Calculated properties

Crystal & System & Theory & Si-As bond length of the newly formed bond in the product [angstrom] & H-Ga bond length of the newly formed bond in the product [angstrom] \\
\hline
clean GaAs (110) facet & reaction SiH4(g) → SiH3* + H* (dissociative adsorption; SiH3 goes to the As atom and H to the Ga atom) at two top atoms that surface each other across a trough (bare Ga and bare As), surface cell area 1.35 nm² & r²SCAN+rVV10 & 2.36 & 1.56 \\